{"compound": "an O dangling bond (backed by one Hf) near the interface of amorphous HfO2 on monolayer WSe2", "system": "1.3 Å into the amorphous HfO2 from interface 1", "method": "r2SCAN+rVV10", "remark": "one site in one model; a metastable level in HSE06; the same calculation in HSE06 missed its lab check", "CTL (+1/0) referenced to the VBM of single-layer WSe₂ [eV]": 0.12}